First-principles data

Formula  Method  d_min(C–Ru), adsorbate C to surface Ru [Å]  d_min(O–Ru), adsorbate O to surface Ru [Å]  Longest C–C bond in the adsorbed species [Å]  Length of the C–H bond in the adsorbed state [Å]  Length of the C–O bond in the adsorbed state [Å]
CCHCHCO adsorbed on Ru(10-11)  rev-vdW-DF2  2.03  2.11  1.44  1.09  1.35